Calculated properties

Q: What does scalar-relativistic r2SCAN give for the He + Rh system (two neutral atoms in free space) (lowest electronic state found, relative to the separate atoms) (remark: not checked against measurements)?
A: The interaction energy (0.7 Å apart) is 65.79 eV, the interaction energy (0.8 Å apart) is 39.42 eV, the interaction energy (0.9 Å apart) is 23.87 eV, the interaction energy (1 Å apart) is 14.43 eV, the interaction energy (1.1 Å apart) is 8.619 eV and the interaction energy (1.2 Å apart) is 5.100 eV.

Q: What does scalar-relativistic LDA give for the Sc + Sn system (two neutral atoms in free space) (lowest electronic state found, relative to the separate atoms) (remark: not checked against measurements)?
A: The interaction energy (0.25 Å apart) is 10742.1 eV, the interaction energy (0.3 Å apart) is 7010.3 eV, the interaction energy (0.35 Å apart) is 4721.0 eV, the interaction energy (0.4 Å apart) is 3308.9 eV, the interaction energy (0.45 Å apart) is 2396.1 eV and the interaction energy (0.5 Å apart) is 1786.7 eV.

Q: What does scalar-relativistic MP2 give for the Ca + Y system (two neutral atoms in free space) (lowest electronic state found, relative to the separate atoms) (remark: not checked against measurements)?
A: The interaction energy (0.4 Å apart) is 2680.1 eV, the interaction energy (0.45 Å apart) is 1901.5 eV, the interaction energy (0.5 Å apart) is 1394.7 eV, the interaction energy (0.6 Å apart) is 814.7 eV, the interaction energy (0.7 Å apart) is 507.6 eV and the interaction energy (0.8 Å apart) is 324.3 eV.

Q: What does scalar-relativistic r2SCAN give for the Rb + Zr system (two neutral atoms in free space) (lowest electronic state found, relative to the separate atoms) (remark: not checked against measurements; r2SCAN's free Zr atom has a configuration that isn't the lowest in CCSD(T))?
A: The interaction energy (3 Å apart) is -0.375 eV.

Q: What does scalar-relativistic CCSD(T) give for the Fe + Ge system (two neutral atoms in free space) (lowest electronic state found, relative to the separate atoms) (remark: not checked against measurements)?
A: The interaction energy (1.3 Å apart) is 23.17 eV, the interaction energy (1.4 Å apart) is 14.01 eV, the interaction energy (1.8 Å apart) is 0.393 eV and the interaction energy (2 Å apart) is -1.149 eV.

Task: estimate the scalar-relativistic CCSD(T) result for the Mg + K system (two neutral atoms in free space) (lowest electronic state found, relative to the separate atoms) (remark: not checked against measurements).
Answer: interaction energy (2.6 Å apart) 1.073 eV, interaction energy (2.8 Å apart) 0.625 eV, interaction energy (3 Å apart) 0.330 eV, interaction energy (3.25 Å apart) 0.113 eV and interaction energy (3.5 Å apart) 0.004 eV

Task: estimate the scalar-relativistic PBE0 result for the Na + Kr system (two neutral atoms in free space) (lowest electronic state found, relative to the separate atoms) (remark: not checked against measurements).
Answer: interaction energy (3 Å apart) 0.134 eV, interaction energy (3.25 Å apart) 0.077 eV and interaction energy (3.5 Å apart) 0.044 eV

Q: What does scalar-relativistic LDA give for the Tc + Os system (two neutral atoms in free space) (lowest electronic state found, relative to the separate atoms) (remark: not checked against measurements)?
A: The interaction energy (0.8 Å apart) is 650.2 eV, the interaction energy (0.9 Å apart) is 380.6 eV and the interaction energy (1 Å apart) is 224.6 eV.

Task: estimate the scalar-relativistic PBE0 result for the Mn + Bi system (two neutral atoms in free space) (lowest electronic state found, relative to the separate atoms) (remark: not checked against measurements).
Answer: interaction energy (0.35 Å apart) 7505.3 eV, interaction energy (0.4 Å apart) 5132.1 eV, interaction energy (0.45 Å apart) 3636.9 eV, interaction energy (0.5 Å apart) 2641.5 eV, interaction energy (0.6 Å apart) 1433.0 eV and interaction energy (0.7 Å apart) 810.0 eV

Task: estimate the scalar-relativistic LDA result for an isolated pair of neutral Te and La atoms (lowest electronic state found, relative to the separate atoms) (remark: not checked against measurements).
Answer: interaction energy (0.8 Å apart) 773.5 eV, interaction energy (0.9 Å apart) 494.3 eV, interaction energy (1 Å apart) 321.4 eV, interaction energy (1.1 Å apart) 216.0 eV, interaction energy (1.2 Å apart) 148.8 eV and interaction energy (1.3 Å apart) 103.6 eV

Q: What does scalar-relativistic CCSD(T) give for the Tc + Hg system (two neutral atoms in free space) (lowest electronic state found, relative to the separate atoms) (remark: not checked against measurements)?
A: The interaction energy (0.4 Å apart) is 7830.2 eV, the interaction energy (1 Å apart) is 276.2 eV, the interaction energy (1.1 Å apart) is 176.4 eV, the interaction energy (1.2 Å apart) is 115.4 eV, the interaction energy (1.3 Å apart) is 77.04 eV and the interaction energy (1.4 Å apart) is 52.25 eV.

Q: What does scalar-relativistic LDA give for the Ag + Pt system (two neutral atoms in free space) (lowest electronic state found, relative to the separate atoms) (remark: not checked against measurements)?
A: The interaction energy (0.9 Å apart) is 442.4 eV and the interaction energy (1 Å apart) is 274.7 eV.